When In2O3 (Ia-3) at a substitutional S doping level of 1.9×10²¹/cm³ (4.17% of O positions) (periodic dopants in the neutral charge state, lattice vectors of the r2SCAN-relaxed undoped host, spin-orbit effects omitted) is calculated with TASK on r2SCAN geometries (remark: not checked against measurements), the theoretical mean energy of the in-gap impurity band above the valence band maximum is 0.29 eV, the theoretical lower edge of the impurity band (IB) in the bandgap relative to EV is 0.14 eV, the theoretical upper edge of the dopant-induced band in the gap with respect to the valence-band maximum is 0.47 eV, the occupied fraction of the impurity-derived gap states is 100 %, the in-gap IB weight on S is 24 % and the projection of the in-gap impurity band onto the atoms adjacent to S is 7 %.
We ran r²SCAN on heavily selenium-doped 4H-SiC (P6_3mc) with 1.56% silicon-site substitution (7.6×10²⁰ cm⁻³) (periodically repeated neutral dopants, k site coordinated by 4 C, r2SCAN lattice constants of the pristine host, site symmetry 3m, no SOC) (remark: not checked against measurements; another form is close in energy, and other methods may prefer it) and found that its theoretical mean energy of the in-gap impurity band above the valence band maximum is 1.86 eV, its theoretical lower edge of the impurity band (IB) in the bandgap relative to EV is 1.52 eV, its theoretical upper edge of the dopant-induced band in the gap with respect to the valence-band maximum is 2.01 eV, its occupied fraction of the impurity-derived gap states is 100 %, its in-gap IB weight on Se is 21 % and its projection of the in-gap impurity band onto the atoms adjacent to Se is 45 %.
When InGaZnO4 (R3m) containing 1.4×10²¹ cm⁻³ of As_Ga defects (11.1% of Ga sites) (crystal with separate Ga and Zn layers, neutral dopants in a periodic supercell, undoped r2SCAN lattice parameters, Cs site symmetry, without SOC) is calculated with LAK on r2SCAN geometries (remark: not checked against measurements; another form is close in energy, and other methods may prefer it), the theoretical mean energy of the in-gap impurity band above the valence band maximum is 1.29 eV, the theoretical lower edge of the impurity band (IB) in the bandgap relative to EV is 0.92 eV, the theoretical upper edge of the dopant-induced band in the gap with respect to the valence-band maximum is 1.39 eV, the occupied fraction of the impurity-derived gap states is 100 %, the in-gap IB weight on As is 24 % and the projection of the in-gap impurity band onto the atoms adjacent to As is 55 %.
We ran r²SCAN on SiGe (space group F-43m) doped with 7.3×10²⁰ cm⁻³ Se occupying 3.12% of the Si sublattice (alloy with chemical order, periodic uncharged dopants, r2SCAN-optimized lattice of the undoped material, site-symmetry group -43m, spin-orbit effects ignored) (remark: not checked against measurements; its carriers are neither clearly free nor bound) and found that its theoretical mean energy of the in-gap impurity band above the valence band maximum is 0.72 eV, its theoretical lower edge of the impurity band (IB) in the bandgap relative to EV is 0.23 eV, its theoretical upper edge of the dopant-induced band in the gap with respect to the valence-band maximum is 0.90 eV, its occupied fraction of the impurity-derived gap states is 93 %, its in-gap IB weight on Se is 12 % and its projection of the in-gap impurity band onto the atoms adjacent to Se is 43 %.